Calculated properties

compound, symmetry, theory, formation energy [eV/atom]
strontium indium sulfide (SrIn2S4), "I422, no. 97", RPA@r²SCAN, -1.30